First-principles data

At the PBEsol level, the (100) surface of Pu2Ni2Sn (space group P4/mbm) (3.5 Å film) (remark: not the ground state) shows a net spin moment of 2.22 μ_B/atom.

At the r2SCAN level, Ba4CrCuF12 (space group C2/m) shows a net spin moment of 0.17 μ_B/atom.

According to r2SCAN, the (100) surface of Co2La2Mg3 (space group C2/m) (film 14.9 angstroms in thickness) has a net spin moment of 0.18 μ_B/atom.

According to PBEsol, LiCr2IO6 (space group R3) has a net spin moment of 0.60 μ_B/atom.

According to WC, a (0001) thin film of Co4Fe (around 8 Å thick, {111} surface in the parent cubic setting, substitutional Ni on the outermost Co sites) has a net spin moment of 1.66 μ_B/atom.

At the r2SCAN+rVV10 level, Ag2CrGaF8 (space group Cmmm) shows a net spin moment of 0.25 μ_B/atom.

At the HSE06 level, CaClFeO2 (space group C2/m) shows a net spin moment of 1.00 μ_B/atom.

At the HSE06 level, CoNi3Pd3 (space group Imm2) shows a net spin moment of 0.83 μ_B/atom.

According to LDA, the (10-10) surface of Fe (space group P6/mmm) (4.5 Å film) has a net spin moment of 2.39 μ_B/atom.

According to PBEsol, the (100) surface of Fe2O3Se2Sm2 (space group I4/mmm) (film 3.9 angstroms in thickness) has a net spin moment of 1.98 μ_B/atom.

According to PBEsol, the (110) surface of MgO3V (space group Cmcm) (film 18.6 angstroms in thickness) has a net spin moment of 0.20 μ_B/atom.

At the r2SCAN level, Cl4Cs2CuI2Mn (space group Fmmm) shows a net spin moment of 0.40 μ_B/atom.

According to SOGGA, MnPt2Zn8 (space group Immm) (remark: not the ground state) has a net spin moment of 0.28 μ_B/atom.

At the optB88-vdW+U level, GdO6Sc2Y (space group Pmn2_1) shows a net spin moment of 0.70 μ_B/atom.

According to PBEsol+SOC, the (0001) surface of Ru3Co (space group P63/mmc) (4.2 Å film) has a net spin moment of 0.18 μ_B/atom.

At the HSEsol level, the (010) surface of LaCrS3 (space group Pnma) (5.7 Å film) shows a net spin moment of 0.60 μ_B/atom.

At the EV93 level, Ga6Mn5 (space group Immm) shows a net spin moment of 1.27 μ_B/atom.

At the r2SCAN level, the (11-20) surface of KLiRhF6 (space group P312) (7.8 Å film) shows a net spin moment of 0.11 μ_B/atom.

According to HSE06, the (110) surface of InTi3 (space group Fm-3m) (film 6.9 angstroms in thickness) (remark: doubtful: the cell's symmetry or starting geometry may have kept it from a lower structure) has a net spin moment of 0.98 μ_B/atom.

At the PBEsol level, the (001) surface of Cu3NiPt2 (space group I4_1/amd) (film 5.5 angstroms in thickness) (remark: doubtful) shows a net spin moment of 0.17 μ_B/atom.

At the r2SCAN level, the (010) surface of NbMoAl6 (space group C2/m) (9.7 Å film) shows a net spin moment of 0.02 μ_B/atom.

At the PBEsol+SOC level, the (100) surface of MoO4Zr (space group Cmmm) (film 6.7 angstroms in thickness) shows a net spin moment of 0.33 μ_B/atom.

According to BEEF-vdW, a (110) thin film of Fe2Ge (around 11 angstroms thick, outermost iron swapped out for manganese) has a net spin moment of 1.37 μ_B/atom.

According to SOGGA, the (010) surface of NaMn3O6 (space group C2/m) (12.6 Å film) has a net spin moment of 0.93 μ_B/atom.